First-principles data

* barium magnesium copper arsenide Ba3Mg2Cu2As4 (P-3m1, no. 164): HSE06 calculated band gap 0.87 eV
* MoPd3 intermetallic (P6_3/mmc, no. 194): HSE06 volume 14.7 Å³ per atom
* niobium nitride Nb3N2 (R-3c, no. 167): r2SCAN resistivity at 300 K 47.4 μΩ cm
* Al3NAs2 (Imm2, no. 44): optB88-vdW calculated band gap 0.00 eV
* Ni2Al3In (Pn-3m): MACE-MPA-0 (machine-learned potential) volume 16.5 Å³ per atom
* K2CdCl2Br2 (I4/mmm, no. 139): PBEsol mean electron mass 0.44 electron masses
* LaLuCN2O2 (P3m1, no. 156): DD-r2SCANH calculated band gap 5.89 eV
* AlGaS2Te (Cc): PBEsol transverse speed of sound in a polycrystal 2.277 km/s, elastic Debye temperature 256.1 K
* Ge3Si2C (P3m1, no. 156), +1.6% biaxial strain parallel to (11-20): r2SCAN density of states within about 0.2 eV of the Fermi level 0.062 states/eV per atom, energy relative to the unstrained cell 6.162 meV/atom, mean in-plane stress, positive in tension 3.313 GPa
* CaAl2Si2O8 (CAS2) (P-3, no. 147): MACE-MPA-0 (machine-learned potential) shear modulus (Hill average) 45.24 GPa, Young's modulus (Hill average) 117.0 GPa, elastic constant C11 181.9 GPa, elastic constant C12 75.30 GPa, elastic constant C13 48.35 GPa, elastic constant C33 149.5 GPa [measured: CaAl2Si2O8 (Ca-feldspar, P-1): Young's modulus 99 GPa; CaAl2Si2O8 (anorthite, P-1): shear modulus 39.9 GPa (single crystal, 298 K, isotropic average)]
* LaAuS2 (Pnnm): BEEF-vdW energy of formation -1.49 eV per atom
* strontium tin fluoride SrSnF6 (Fm-3m, no. 225): PET-MAD-S 1.6 (machine-learned potential) volume 21.0 Å³ per atom
* Ge7S2Se2Te3 (R-3m): PBEsol (remark: doubtful: the gap is so narrow that the bands may be crossed or inverted) calculated smallest direct gap 0.046 eV
* silver zinc gallium telluride AgZn2GaTe4 (I-42m, no. 121): PET-OMat-S (machine-learned potential) volume 30.6 Å³ per atom
* BeZn5S4Te2 (P3m1, no. 156): PBEsol hole mass (harmonic mean over directions) 0.308 m_e, shear modulus (Hill average) 33.35 GPa, Young's modulus (Hill average) 86.03 GPa, elastic constant C11 115.8 GPa, elastic constant C12 48.33 GPa
* ordered Mg0.5Cd0.5S0.5Te0.5 (P3m1, no. 156), +1% [0001] uniaxial strain, lateral dimensions fixed: r2SCAN energy relative to the unstrained cell 0.723 meV/atom, uniaxial stress, positive in tension 0.788 GPa
* ordered AlP0.5As0.5 (P3m1, no. 156), -2.4% biaxial strain parallel to (0001): PET-OMAD-S (machine-learned potential) energy relative to the unstrained cell 13.75 meV/atom, mean in-plane stress, positive in tension -4.313 GPa
* BaSbP (Cmmm, no. 65), at 4.5 GPa: r2SCAN lattice constant a 4.060 Å, lattice constant b 19.02 Å, lattice constant c 4.373 Å, density 5.706 g/cm³, mean distance to the nearest neighbour 2.851 Å, mean distance from the P site to its 2 nearest neighbours 2.303 Å
* Heusler ScCu2In (Fm-3m, no. 225), -2% biaxial strain parallel to (001): CHGNet 0.3.0 (machine-learned potential) lowest optical phonon at the zone centre (negative if imaginary) 44.44 cm⁻¹
* Pd2Ga3 intermetallic (P-3m1, no. 164): PBEsol elastic constant C33 223.1 GPa, elastic constant C44 36.98 GPa, Poisson's ratio (Hill average) 0.345, longitudinal speed of sound in a polycrystal 4.525 km/s, transverse speed of sound in a polycrystal 2.203 km/s, elastic Debye temperature 292.0 K
* Li2TiF6 (lithium hexafluorotitanate) (P-31m, no. 162): PBEsol (remark: doubtful) hole mass (harmonic mean over directions) 2.101 m_e
* MnFeAl2 intermetallic (Fm-3m, no. 225): HSE12s calculated band gap 0.00 eV
* Fe2Si (diiron silicide) (P-3m1, no. 164), sheared by +2.25% between the [0001] and [11-20] axes: HSE06 (remark: doubtful) energy relative to the unstrained cell -4.610 meV/atom, shear stress -4.028 GPa
* hafnium tungsten gallium carbide HfWGaC (P-3m1, no. 164): PET-OMAD-S (machine-learned potential) elastic constant C44 127.4 GPa, Poisson's ratio (Hill average) 0.248, longitudinal speed of sound in a polycrystal 4.877 km/s, transverse speed of sound in a polycrystal 2.823 km/s, elastic Debye temperature 383.1 K